When Zr2Co3Zn [R-3m] is calculated with r²SCAN, the ρλ product along the least favorable axis is 12.6 ×10⁻¹⁶ Ω m² and the spin polarization of the current is 27 %.

When Cu₄P₃Sr [P4/mmm] is calculated with r²SCAN, the ρλ product along the least favorable axis is 18.2 ×10⁻¹⁶ Ω m².